Computed values

r²SCAN run on hexalithium uranate (Li6UO6) (R-3m), V_O^{×}, O-rich growth conditions finished: energy of formation = 5.09 eV